{"formula": "monoclinic Cu2GeSe3", "sg": "Cc", "case": "point defect Se_{i}, under the most favorable growth conditions for the defect", "xc": "r2SCAN with HSE06 band edges", "remark": "further charges may be stable", "formation energy with Fermi level at valence band top (charge 0) [eV]": 2.46, "formation energy with Fermi level at valence band top (charge -2) [eV]": 4.23}
{"formula": "orthorhombic intermetallic CaCuIn2", "sg": "Cmcm", "case": "(001) surface plane, top layer half a plane of In, then In", "xc": "r2SCAN", "work function [eV]": 4.32}